crystal	symmetry	system	theory	remark	photon energy at which the absorption coefficient reaches 1 μm⁻¹ [eV]
cubic Na<sub>3</sub>OBr	#221	-	r2SCAN+rVV10 with independent particles and r2SCAN+rVV10's gap, where absorption reaches 1 per μm	-	2.63
TlBiS2	R3m	gap: HSE06, wavelength: 589, thickness: 500	r2SCAN+rVV10 with independent particles and HSE06's gap, where absorption reaches 1 per μm	-	1.56
Li2SiTe3	Cmc21	-	r2SCAN+rVV10 with independent particles and r2SCAN+rVV10's gap, where absorption reaches 1 per μm	by direct transitions alone, 0.37 eV above the indirect gap	1.94
Na7SbS6	R3	gap: HSE06, wavelength: 480, thickness: 500	r2SCAN with independent particles and HSE06's gap, where absorption reaches 1 per μm	0.59 eV above the gap	2.31
MgIn2Te4	I-42m	-	r2SCAN+rVV10 with independent particles and r2SCAN+rVV10's gap, where absorption reaches 1 per μm	-	1.30
orthorhombic Tl<sub>2</sub>P<sub>2</sub>S<sub>6</sub>	#71	-	r2SCAN with independent particles and optB86b-vdW's gap, where absorption reaches 1 per μm	-	1.82
monoclinic CaThNb<sub>2</sub>O<sub>8</sub>	#5	-	an independent-particle absorption spectrum (r2SCAN, shifted to HSE06's gap)	by direct transitions alone, 0.20 eV above the indirect gap	5.53
tetragonal CdInAlTe<sub>4</sub>	#82	-	r2SCAN+rVV10 with independent particles and r2SCAN+rVV10's gap, where absorption reaches 1 per μm	by direct transitions alone, 0.13 eV above the indirect gap	1.84
KScTe2	R-3m	gap: own, wavelength: 589, thickness: 500	r2SCAN+rVV10 with independent particles and r2SCAN+rVV10's gap, where absorption reaches 1 per μm	by direct transitions alone, 0.53 eV above the indirect gap	1.61
BaHfS3	P63mc	gap: HSE06, wavelength: 589, thickness: 500	r2SCAN with independent particles and HSE06's gap, where absorption reaches 1 per μm	-	1.10
InGa2AlSe4	P3m1	-	r2SCAN with independent particles and rev-vdW-DF2's gap, where absorption reaches 1 per μm	-	1.32
GeSiP2	P3m1	-	r2SCAN+rVV10 with independent particles and HSE06's gap, where absorption reaches 1 per μm	by direct transitions alone, 1.67 eV above the indirect gap	2.44
SnO	Fm-3	-	r2SCAN with independent particles and HSE06's gap, where absorption reaches 1 per μm	by direct transitions alone, 0.11 eV above the indirect gap	3.44
cubic K<sub>2</sub>S	#225	-	r2SCAN+rVV10 with independent particles and HSE06's gap, where absorption reaches 1 per μm	by direct transitions alone, 0.21 eV above the indirect gap	3.57
CaHgO2	R-3m	-	r2SCAN+rVV10 with independent particles and HSE06's gap, where absorption reaches 1 per μm	by direct transitions alone, 0.66 eV above the indirect gap	4.47
monoclinic Si<sub>2</sub>P<sub>4</sub>O<sub>3</sub>F<sub>2</sub>	#4	-	r2SCAN+rVV10 with independent particles and HSE06's gap, where absorption reaches 1 per μm	by direct transitions alone, 0.05 eV above the indirect gap	1.24